Formula	Symmetry	System	Theory	Effective mass of electrons [m0]
wurtzite AlN	P6₃mc	+1.5% shear strain between [1-100] and [11-20]	MS2	0.30